Computed values

With rev-vdW-DF2//r²SCAN+rVV10, we obtain for the ligand transfer F* + MoO2Cl2 → Cl* + MoO2FCl, which hands Cl to a top La atom (originally bonded to 9 F) on (0001) facet of LaF3 (1.33 nm² cell) (remark: r2SCAN+rVV10 missed its lab check on barriers; a higher saddle may lie on the way; a lower path may exist; a more strongly bound state lies off this path; other bonds change too) a largest cumulative energy rise from any state to a later one on the reaction and desorption pathway of 1.02 eV.

Calculations on N outdiffusion at Ir(211) (stepped surface) (the most weakly bound atom of an adsorbed layer of 9.6 N atoms/nm² (7 per cell), with the others left on the surface, from its most stable site up to 2.15 Å deep to that on the surface) with rev-vdW-DF2 (remark: not checked against measurements) yield an overall activation barrier E_a (not ZPE-corrected) of 0.44 eV, a ΔE_ZPE (transition state minus initial state) of -0.04 eV and a ν_0(300 °C) of 9.7e+12 s⁻¹.

With RPBE//r²SCAN+rVV10, we obtain for the ligand transfer F* + SiHCl(CH3)2 → Cl* + SiHF(CH3)2, which hands Cl to a top Li atom (originally bonded to 5 F) on LiF(100) (1.18 nm² cell) (remark: r2SCAN+rVV10 missed its lab check on barriers; the product has a lower form; the saddle covers only part of the step) a largest cumulative energy rise from any state to a later one on the reaction and desorption pathway of 1.38 eV.

Calculations on the ligand transfer F* + Sn(acac)2 → acac* + SnF(acac), which hands acac to a top Al atom (originally bonded to 2 O and 2 F) on fluorinated α-Al2O3(0001) with 10.2 F/nm² (1.37 nm² cell) with RPBE//r²SCAN+rVV10 (remark: r2SCAN+rVV10 missed its lab check on barriers; a lower path may exist; a more strongly bound state lies off this path; the saddle covers only part of the step; the saddle may be that of another motion; the starting site has a lower form) yield a largest cumulative energy rise from any state to a later one on the reaction and desorption pathway of 0.64 eV.

With rev-vdW-DF2, we obtain for hydrogen outdiffusion at the molybdenum (111) surface (the most weakly bound atom of an adsorbed layer of 9.7 H atoms/nm² (5 per cell), with the others left on the surface, from its most stable site 2.15 to 4.3 Å deep to that up to 2.15 Å deep) (remark: not checked against measurements) an overall activation barrier E_a (not ZPE-corrected) of 0.17 eV, a ΔE_ZPE (transition state minus initial state) of -0.04 eV and a ν_0(300 °C) of 1.1e+13 s⁻¹.

Calculations on inward migration of F at the NiAl(100) surface with Al termination (1.5 F atoms/nm², from its most stable site up to 2.15 Å deep to that 2.15 to 4.3 Å deep) with r²SCAN+rVV10 on rescaled rev-vdW-DF2 geometries (remark: not checked against measurements) yield an overall activation barrier E_a (not ZPE-corrected) of 1.02 eV.

With HSE06-D3(BJ)//r²SCAN+rVV10, we obtain for the ligand transfer F* + Sn(acac)2 → acac* + SnF(acac), which hands acac to a top Zr atom (originally bonded to 5 F and 3 O) on fluorinated (-111) surface of monoclinic ZrO2 with 18.0 F atoms per nm² (1.33 nm² cell) (remark: r2SCAN+rVV10 missed its lab check on barriers; a lower path may exist; a more strongly bound state lies off this path; the saddle covers only part of the step; the starting site has a lower form; the surface is metastable, as it has a lower form) a largest cumulative energy rise from any state to a later one on the reaction and desorption pathway of 1.40 eV.

With r²SCAN+rVV10 on rescaled rev-vdW-DF2 geometries, we obtain for inward diffusive transport of O at the mixed Al–Ru termination of RuAl(110) (the most weakly bound atom of an adsorbed layer of 10.5 O atoms/nm² (8 per cell), with the others left on the surface, from its most stable site on the surface to that up to 2.15 Å deep) (remark: not checked against measurements; the slab may have a lower magnetic state; the saddle leads to a state with another adatom moved) an overall activation barrier E_a (not ZPE-corrected) of 1.36 eV.

Calculations on the reaction O-H* + MoO2Cl2 → O-MoO2Cl* + HCl (first ligand exchange) on hydroxylated anatase TiO2(001) (4.7 terminal OH nm⁻²) (1.28 nm² cell) with r²SCAN+rVV10 (remark: this method missed its lab check on barriers; a more strongly bound state lies off this path; the path ends above the lowest product, and the step's own rise may be far lower) yield a max(E_j − E_i) over all states i and later states j of the reaction path, including the desorbed state of 0.82 eV.

With r²SCAN+rVV10 on rescaled rev-vdW-DF2 geometries, we obtain for N diffusion from a deeper to a shallower site at Si/Ti-terminated TiSi(210) (axes b < c < a, the most weakly bound atom of an adsorbed layer of 5.1 N atoms/nm² (5 per cell), with the others left on the surface, from its most stable site up to 2.15 Å deep to that on the surface) (remark: not checked against measurements) an overall activation barrier E_a (not ZPE-corrected) of 0.86 eV.

With ωB97M-V//r²SCAN+rVV10, we obtain for the reaction O-SiMe3* + Zr(NMe2)4 → O-Zr(NMe2)3* + SiMe3(NMe2) (inhibitor's displacement; following O-H* + SiMe3(NMe2) → O-SiMe3* + HNMe2; the grafted Si is bonded to one O of the surface) on α-cristobalite SiO2(101) with 4.9 single silanols per nm² (1.63 nm² cell) (remark: not checked against measurements; a barrierless path may exist; includes a rearrangement after desorption; the saddle may be that of another motion) a max(E_j − E_i) over all states i and later states j of the reaction path, including the desorbed state of 1.76 eV.

Calculations on inward N transport at the spin-polarized, ferromagnetic Co(0001) surface (the most weakly bound atom of an adsorbed layer of 4.2 N atoms/nm² (2 per cell), with the others left on the surface, from its most stable site on the surface to that up to 2.15 Å deep) with r²SCAN+rVV10 on rescaled rev-vdW-DF2 geometries (remark: not checked against measurements; a lower route may have been missed) yield an overall activation barrier E_a (not ZPE-corrected) of 1.67 eV.

Calculations on the reaction O-H* + GeCl4 → O-GeCl3* + HCl (first ligand exchange) on hydroxylated monoclinic HfO2(-111) surface bearing 2.3 terminal OH and 2.3 bridging OH per nm² (1.31 nm² cell) with rev-vdW-DF2//r²SCAN+rVV10 (remark: r2SCAN+rVV10 missed its lab check on barriers; other bonds change too; the path ends above the lowest product, and the step's own rise may be far lower; the saddle may be that of another motion) yield an overall barrier E_b (biggest climb from any state to a downstream state, up to and including desorption) of 1.51 eV.

Calculations on outward Cl diffusion at the Al-terminated (110) surface of γ-TiAl (indices of the four-atom cell, 1.5 Cl atoms/nm², from its most stable site up to 2.15 Å deep to that on the surface) with RPBE on rescaled rev-vdW-DF2 geometries (remark: not checked against measurements; metastable, as a structure with a displaced host atom lies lower; the saddle leads to a state with a displaced host atom) yield an overall activation barrier E_a (not ZPE-corrected) of 0.16 eV.

Calculations on inward diffusion of F at the Ni-terminated δ-Ni2Si(100) surface (axes b < a < c, 1.9 F atoms/nm², from its most stable site on the surface to that up to 2.15 Å deep) with BEEF-vdW on rescaled rev-vdW-DF2 geometries (remark: not checked against measurements; the saddle leads to a state with a displaced host atom) yield an overall activation barrier E_a (not ZPE-corrected) of 3.71 eV.

Calculations on inward diffusive transport of Cl at the mixed Co–Si termination of CoSi2(110) (1.2 Cl atoms/nm², from its most stable site on the surface to that up to 2.15 Å deep) with RPBE on rescaled rev-vdW-DF2 geometries (remark: not checked against measurements; a lower route may have been missed; the saddle leads to a state with a displaced host atom) yield an overall activation barrier E_a (not ZPE-corrected) of 6.45 eV.

With BEEF-vdW on rescaled rev-vdW-DF2 geometries, we obtain for nitrogen outdiffusion at the platinum (111) surface (the most weakly bound atom of an adsorbed layer of 10.6 N atoms/nm² (5 per cell), with the others left on the surface, from its most stable site 2.15 to 4.3 Å deep to that up to 2.15 Å deep) (remark: not checked against measurements) an overall activation barrier E_a (not ZPE-corrected) of 1.74 eV.

Calculations on the reaction OH* + HCOOH → O2CH* + H2O (surface group's replacement) on hydroxylated β-Ga2O3 substrate, (010) face, OH site density 5.8 nm^-2 (terminal) and 5.8 nm^-2 (bridging) (1.37 nm² cell) with HSE06-D3(BJ)//r²SCAN+rVV10 (remark: not checked against measurements; no saddle was found; the barrier from the intact adsorbed state is unknown) yield a max(E_j − E_i) over all states i and later states j of the reaction path, including the desorbed state of 0.69 eV.

Calculations on O diffusion from a deeper to a shallower site at Al/Rh-terminated RhAl(110) (1.3 O atoms/nm², from its most stable site up to 2.15 Å deep to that on the surface) with RPBE on rescaled rev-vdW-DF2 geometries (remark: not checked against measurements) yield an overall activation barrier E_a (not ZPE-corrected) of 0.10 eV.

Calculations on the ligand transfer Cl* + BBr3 → Br* + BClBr2, which hands Br to a top Cu atom (originally bonded to 3 Cl) on (110) facet of CuCl (1.60 nm² cell) with ωB97M-V//r²SCAN+rVV10 (remark: r2SCAN+rVV10 missed its lab check on barriers; includes a rearrangement after desorption; the ligand ends on another atom; the whole slab distorted, so it may not be the real surface) yield a largest cumulative energy rise from any state to a later one on the reaction and desorption pathway of 0.78 eV.

Calculations on the reaction F* + SiF3* → SiF4 (ligand's removal by a reducing agent's fragment; following SiF4 → SiF3* + F*; the grafted Si is bonded to three Ta of the surface) on adsorbate-free Ta(110) (1.23 nm² cell) with r²SCAN+rVV10 (remark: not checked against measurements; a higher saddle may lie on the way; other bonds change too) yield a max(E_j − E_i) over all states i and later states j of the reaction path, including the desorbed state of 2.32 eV.

With BEEF-vdW on rescaled rev-vdW-DF2 geometries, we obtain for near-surface diffusion of atomic N into the Rh(100) slab (the most weakly bound atom of an adsorbed layer of 10.4 N atoms/nm² (6 per cell), with the others left on the surface, from its most stable site up to 2.15 Å deep to that 2.15 to 4.3 Å deep) (remark: not checked against measurements; a whole plane shifted sideways, so it may depend on the slab's size; metastable, as a structure with one of the layer's atoms under the surface lies lower) an overall activation barrier E_a (not ZPE-corrected) of 0.77 eV.

Calculations on the reaction N-H* + N-Ta(NH2)4* → (N)2Ta(NH2)3* + NH3 (condensation; following N-H* + TaCl5 → N-TaCl4* + HCl and then N-TaCl4* + NH3 → N-TaCl3(NH2)* + HCl and then N-TaCl3(NH2)* + NH3 → N-TaCl2(NH2)2* + HCl and then N-TaCl2(NH2)2* + NH3 → N-TaCl(NH2)3* + HCl and then N-TaCl(NH2)3* + NH3 → N-Ta(NH2)4* + HCl; the grafted Ta is bonded to one N of the surface) on AlN(10-10), outermost Al atoms each bonded to one NH2, outermost N atoms each bonded to one H (0.93 nm² cell) with r²SCAN+rVV10 (remark: not checked against measurements; a surface group had already gained or lost an atom, unlike in the equation; the path ends above the lowest product, and the step's own rise may be far lower; the starting fragment isn't quite the equation's) yield a max(E_j − E_i) over all states i and later states j of the reaction path, including the desorbed state of 1.20 eV.

With RPBE//r²SCAN+rVV10, we obtain for the etch step (*O)SiF3 + HCl(g) → *OH + SiClF3(g) (HCl breaking the last Si-O back bond; once the site has reacted with 2 HF; the site also has a dative bond to *NH2) on amorphous Si2N2O with NH2, OH and NH surface densities of 1.7, 3.4 and 3.4 nm⁻², respectively (at the Si that starts bonded to F at 1.64, F at 1.64, F at 1.67, N at 1.75 and O at 1.77 Å, whose 1.77 Å bond breaks, 1.18 nm² cell) (remark: r2SCAN+rVV10 missed its lab check on barriers; a higher saddle may lie on the way; a proton is already shared or passed in the adsorbed state; includes a rearrangement after desorption; its edge-sharing tetrahedra may be unusually reactive; one patch of a glass that a learned potential made; one site of one small amorphous model; other bonds change too; the reference surface relaxed to a lower form; the surface is metastable, as it has a lower form) a max(E_later − E_earlier) over all pairs of states on the reaction pathway, desorption included of 2.96 eV.